First-principles data

According to r2SCAN+rVV10, a freestanding (-111)-oriented monoclinic Hf0.5Zr0.5O2 (P21/c) thin film with a thickness of 6 cation layers (Hf and Zr in alternate planes, bare, doped with 2 Nd for Hf and 1 O vacancy per 44 Å² cell, dopants in the second cation layer) (remark: not checked against measurements; includes a move of the O vacancy to the surface) has a solution energy (taking up hexagonal Nd2O3 and giving off monoclinic HfO2) of 0.403 eV per Nd and a change on doping in the vacuum-level step (face near the dopants minus far face) of -0.15 eV.